According to scalar-relativistic PBE0, an isolated pair of neutral Li and V atoms (lowest electronic state found, relative to the separate atoms) (remark: not checked against measurements) has a V(r = 0.07 Å) of 8781.4 eV, a V(r = 0.1 Å) of 5198.3 eV, a V(r = 0.125 Å) of 3666.4 eV, a V(r = 0.15 Å) of 2721.5 eV, a V(r = 0.2 Å) of 1638.9 eV and a V(r = 0.25 Å) of 1047.8 eV.
According to r2SCAN ΔSCF on r2SCAN+rVV10 geometries, a Ni atom (in C3NiO3; bonded to 3 C, and to 3 Ru of the surface) of the adsorbed product of the step Ni(CO)4 → Ni(CO)3* + CO* on bare Ru(0001) (coverage 0.99 per nm²) (remark: its lab check passed, but had no case like this; its calibration, in a metal, may not carry over; the product may have lower forms; less sure for a transition metal in a compound) has a Ni 2p3/2 core-electron binding energy (CEBE) from E_F on a scale anchored to one measured line of 852.64 eV.
According to r2SCAN, normal Si-O bond near the interface of a-ZrO2 on a-SiO2 (1.4 Å into the amorphous SiO2 from interface 1, total charge 0, reaction: Si-O + H2 → Si-H + H-O) (remark: one path at one site in one model; the products have a lower arrangement; not checked against measurements) has an energy change from the isolated neutral site and gaseous H2 to the final state of 2.96 eV.
According to r2SCAN, substitutional cobalt on the aluminum site (Co_Al) in Ru2Al3 (space group #139) (the 2a Al site) (remark: not checked against measurements; it's magnetic in only some functionals) has a formation energy relative to the most stable Co site in the extreme Ru-rich limit, where a native defect has zero formation energy of 0.23 eV, a formation energy relative to the most stable Co site in the extreme Al-rich limit, where a native defect has zero formation energy of 2.62 eV and a defect formation energy relative to the lowest-energy Co site, with chemical potentials halfway between their extremes of 0.84 eV.
According to ωB97M-V//ωB97X-D3(BJ), gaseous CHF2OCH2 (remark: not checked against measurements) has an adiabatic EA of 0.81 eV.
At the RPBE//rev-vdW-DF2 level, CH2CHCH2* on CH3C-precovered Ir(111), 3.7 CH3C nm⁻² (1.61 nm² cell) (remark: the same calculation in rev-vdW-DF2 missed its lab check on clean surfaces; the clean surface's cell may differ in width) shows a ΔE_ads relative to the clean surface (positive = weaker adsorption) of 0.45 eV.
According to r2SCAN, Si on Zn's site in ZnInGaO4 (space group R3m) has a Bader charge on Si for defect charge state q = +2 of 3.29 e.
According to LAK on r2SCAN geometries, a Zn atom (bonded to 4 O; 3.87 Å from the defect) at an O vacancy (charge +2; the missing O was bonded to 1 In and 3 Zn; nearest metals Zn at 2.0 Å, Zn at 2.2 Å, Zn at 2.5 Å, In at 2.6 Å and Zn at 3.4 Å) in amorphous oxide of In and Zn in the atomic ratio 1:1 (remark: such values missed their lab check; a learned potential made the glass) has a C_Q (e²qQ/h) of ⁶⁷Zn of 11.5 MHz.
At the HSE06 on r2SCAN geometries level, a Zn atom (neighbours O at 1.97, 2.02, 2.02 and 2.22 Å; H at 1.67 Å; nearest metal Zn at 2.86 Å; 1.67 Å from the defect) at interstitial H (charge 0; as H on metal; nearest metals Zn at 1.7 Å, Zn at 1.7 Å, Zn at 2.6 Å, Zn at 2.8 Å and Zn at 2.9 Å) in amorphous oxide of In and Zn in the atomic ratio 1:5 (remark: a learned potential made the glass; this form is never the stable one in HSE06) shows a s-orbital spin population in the atom's PAW sphere of -0.009 electrons, an on-site p spin magnetisation within the PAW radius of 0.009 electrons and an atomic d spin population ρ_d within the PAW radius of 0.072 electrons.
According to PBEsol ΔSCF on HSE06 geometries, an O atom (bonded to 2 Si at 1.61 Å with an angle of 138°; 5.4 Å into the amorphous SiO2 from the interface at the C face (000-1) of 4H-SiC) in a stack of SiO2/4H-SiC (polar faces, model 2) (remark: atoms' shifts narrowly missed their lab check; one small model of the interface) has an O 1s CLS vs. mean BE inside a-SiO2 of -0.13 eV, an O 1s binding-energy shift in the initial-state approximation, referenced to the mean line inside the amorphous SiO2 layer of -0.12 eV and a total minus initial-state O 1s core-level shift (both relative to the mean line inside the amorphous SiO2) of -0.01 eV.
According to r2SCAN, ZrO2 (polar orthorhombic, Pca2_1) co-doped with Gd on 6.25% and Ga on 6.25% of cation sites, with charge-compensating vacancies on 3.12% of the O sublattice (stress-free, one quasi-random Zr28Gd2Ga2O62 cell) (remark: not checked against measurements; uncertain, as one strain is very soft) has an isotropic aggregate bulk modulus, (K_V + K_R)/2 of 163 GPa and a shear modulus G (VRH) of 57 GPa.
According to HSE06, substitutional niobium on the silicon site (Nb_Si) in β-silicon nitride (space group #176) (net spin 0 μB at charge -3 and 1 μB at charge -4, in a metastable form at charge -3) (remark: one charge is never the lowest (negative U); an unsure charge correction) has a (3-/4-) transition level above the valence band of 4.98 eV and a (3-/4-) transition level below the conduction band of 0.79 eV.
At the B2GP-PLYP-D3(BJ)//ωB97X-D3(BJ) level, the polar dissociation of an isolated PO2(OH) molecule to PO(OH)⁺ and O⁻ by electron impact (remark: not checked against measurements) shows a 0 K thermochemical limit for the reaction of 14.44 eV.
According to ωB97M-V without VV10//ωB97X-D3(BJ), gaseous SeH(OiPr) (name: hydrido(isopropoxo)selenium) (remark: not checked against measurements) has an orientationally averaged static electronic polarizability of 10.8 Å³.
According to r2SCAN+rVV10, one Ne atom in non-crystalline Nb2O5 (at one cell's lowest site, centred 2.88 Å from the nearest atom of the undisturbed glass, closest contact Ne to O 2.89 Å) (remark: not checked against measurements; a learned potential made the glass) has an incorporation energy E_inc (free-gas reference, negative means bound) of -0.15 eV and a zero-point correction to the dissolution energy of 0.01 eV.
At the HSE06-D3(BJ)//r2SCAN+rVV10 level, the etch step (*Si)2Si(OH)2 + HF(g) → (*Si)SiF(OH)2 + *SiH (HF breaking the Si-Si back bond; once the site has reacted with 1 H2O) on Si(111) whose top-layer Si atoms each carry one H (1.15 nm² cell) (remark: not checked against measurements) shows a ΔE_ads before reaction (negative if bound) of -0.50 eV and a reaction energy referenced to the separated reactants of -0.99 eV.
According to ωB97M-V//ωB97X-D3(BJ), the gas-phase dissociation TiCpCl2 → TiCl2 + Cp (remark: not checked against measurements) has a 0 K bond dissociation energy of 3.95 eV.
At the PBEsol level, monoclinic (P21/c) ZrO2:Ge, 6.25% cation substitution, dopants in successive adjacent cation planes perpendicular to the polar phase's c direction (stress-free, Zr30Ge2O64 cell) shows an ε_r^S (static, mean) of 20.6, a lowest principal low-frequency permittivity at constant strain, electronic plus ionic of 17.3, a middle principal static relative permittivity at fixed strain of 20.9 and a largest principal static dielectric constant at fixed strain of 23.4.
At the r2SCAN with spin–orbit coupling level, LuPtGa (space group #62) (r2SCAN structure, axes b < a < c) shows a product of bulk resistivity and electron mean free path for current along a, with constant mean free path of 11.6 ×10⁻¹⁶ Ω m², a resistivity–mean free path product for transport along b, constant-λ approximation of 14.4 ×10⁻¹⁶ Ω m², a product of bulk resistivity and electron mean free path for current along c, with constant mean free path of 29.1 ×10⁻¹⁶ Ω m² and a resistivity × mean free path (constant MFP, based on direction-averaged conductivity) of 15.8 ×10⁻¹⁶ Ω m².
At the RPBE//rev-vdW-DF2 level, N/Pt(111) adlayer system with atomic N (1.29 nm² cell) shows a mean formation energy per adsorbate at 0.8 per nm², against N2(g) of 0.64 eV, a mean formation energy per adsorbate at 2.3 per nm², against N2(g) of 0.66 eV, a mean formation energy per adsorbate at 4.7 per nm², against N2(g) of 0.87 eV, a mean formation energy per adsorbate at 5.4 per nm², against N2(g) of 0.92 eV, a mean formation energy per adsorbate at 7.0 per nm², against N2(g) of 1.13 eV and a mean formation energy per adsorbate at 9.3 per nm², against N2(g) of 1.43 eV.
According to r2SCAN+rVV10, tBuCOOH adsorbed on bare Cu(111) (coverage 1.14 per nm², intact) has a closest bonding distance of adsorbate O to surface Cu of 2.07 Å, a largest adsorption-induced change in C-O bond length of -0.035 Å and a largest adsorption-induced change in O-H bond length of 0.021 Å.
At the HSE06 level, interstitial O in a stack of amorphous SiO2 between Ru(0001) electrodes with 1.1 more O per nm² (3.5 Å inside the electrode from interface 1, 10.5×10¹³ per cm²) (remark: one site in one model; run without spin; only its sign was checked against measurements) shows an electron injection barrier shift (positive = EWF increase) of -0.08 eV.
At the r2SCAN level, an In atom (bonded to 6 O; 2.92 Å from the defect) at interstitial H (charge -1; as a hydroxyl; nearest metals Zn at 2.3 Å, Zn at 2.5 Å, In at 2.7 Å, In at 2.9 Å and In at 2.9 Å) in amorphous oxide of In and Zn in the atomic ratio 2:1 (remark: such values missed their lab check, which had only other elements; a learned potential made the glass; it may ionize in a larger cell; metals trap two of the electrons, and in HSE06 such forms are almost never as stable as charge +1; includes a lasting rearrangement of the glass) shows a ¹¹⁵In quadrupolar coupling constant C_Q of -303 MHz and a η (EFG) of 0.41.
At the r2SCAN on PBEsol geometries level, random substitution of nitrogen by carbon in HfN (hafnium mononitride) (space group #225) (2.9 per 100 lattice sites, or 6% of the N sites) shows a Fermi-level DOS per atom of 0.31 states/(eV atom).